[r²SCAN on HSE06 geometries] monoclinic hafnium(IV) oxide, substitutional Tc on the Hf site, charge +1, spin 1, about C1 symmetry, nucleus: O with 1 Tc at 2.13 Å, 3 Hf at 2.19 to 2.27 Å and 2 O at 2.42 to 2.44 Å, 2.13 Å from the atom with the most spin: oxygen-17 quadrupole coupling constant (QCC) = -4.19 MHz, atomic spin population (Voronoi partitioning) = 0.001 electrons